Calculated properties

With r²SCAN+rVV10, we obtain for Sn at the Mo position in α-MoTe2 (remark: this charge state isn't settled) a shortest Sn–Te separation, defect charge +1 of 2.86 angstrom, a displacement of Sn from the lattice site in charge state +1 of 0.08 angstrom, a shortest Sn–Te separation, defect charge 0 of 2.85 angstrom and a displacement of Sn from the lattice site in charge state 0 of 0.10 angstrom.